DFT results

PtTi3Si4 (space group Pm, monoclinic) was studied in DFT (PBEsol), where its energy of formation equals -0.66 eV/atom.
Within DFT (PBEsol), the MnHfGe (10-10) surface (space group P-62m, hexagonal) (11.3 Å film) is found to have a net moment of 0.70 μB/atom.
Within DFT (LDA), the Te_P defect in GaP (gallium phosphide) (1 in 27) (remark: doubtful: it includes the strain energy of another functional's geometry) is found to have a substitution energy of 1.52 eV.
The V_Ga^{0} defect in ordered Ga0.25In0.75N (space group P-43m, cubic) (32-atom cell, from the pure elements) was studied in DFT (PBE), where its defect formation energy equals 6.98 eV.
Measurements on bulk SiC (α, P63mc) find a band gap of 3.0 eV (300 K, indirect). Within PBE0@PBE, a sheet of SiC (space group P-6m2) (2 layers) is found to have a computed band gap of 3.45 eV.
Within DFT (r2SCAN), the S_Hg^{0} defect in HgCdSSe (space group Pmm2, orthorhombic) (32-atom cell, from the pure elements) (remark: doubtful: it includes the strain energy of another functional's geometry) is found to have a defect formation energy of 2.18 eV.
The O_i^{0} defect in Al2Ga3PAs4 (space group Cm, monoclinic) (30-atom cell, from the pure elements) was studied in MACE-MPA-0 (machine-learned potential), where its defect formation energy equals -2.35 eV.
Within LDA (VWN), 1T-TiSe2 (space group P-3m1) is found to have a density of states within about 0.2 eV of the Fermi level of 0.326 states/eV per atom and a mean Fermi velocity of 4.247 10⁵ m/s.